a-InGaZnO$_4$ (cooling rate 270 K/ps), In atom (bonded to 5 O at 2.07 to 2.31 Å), defect-free, quenched sample 8 by r2SCAN meta-GGA (remark: such values missed their lab check, which had only other elements; a learned potential made the glass) → C_Q(¹¹⁵In) 190 MHz, electric field gradient asymmetry parameter 0.48